First-principles data

harmonic transition-state theory on RPBE//rev-vdW-DF2 predicts that the reaction Mo((CH3)3CN)2(N(CH3)2)2* → Mo((CH3)3CN)(N(CH3)2)2* + (CH3)3CN* on Mo(110) precovered with 14.3 Al per nm² (1.75 nm² cell) (remark: the saddle has no imaginary mode on a rigid slab; may be too fast, as any rise to the separated fragments isn't counted) has a log10 of the reaction probability per incident gas molecule at 300 °C of -28.2.

harmonic transition-state theory on RPBE//rev-vdW-DF2 gives the reaction Ru(CH2CHCH2)2(cod)* → Ru(cyclo[CCH2CH2CHCHCH2CH2CH])(CH2CHCH2)2* + H* on Ru(0001) precovered with 7.5 O per nm² (1.59 nm² cell, cod: 1,5-cyclooctadiene) (remark: the barrier may be too high, as the path starts above the reactants' lowest state; any barrier to entering the layer is left out; may be too fast, as any rise to the separated fragments isn't counted) a log10(reaction probability per collision from the gas) at 300 °C, site blocking by the layer ignored of -23.4.